{"compound": "Li2NiSiO4", "space_group": "No. 31", "method": "r2SCAN+U, at 0 K, by one route", "spontaneous polarisation [μC/cm²]": 88.2}